With rev-vdW-DF2, we obtain for ordered InP0.25As0.5Sb0.25 (Pmm2) a calculated energy band gap of 0.00 eV.

Calculations on NaAgS (P-6m2) with MS0 yield an average DOS within approximately ±0.2 eV of the Fermi level of 0.024 states/eV per atom.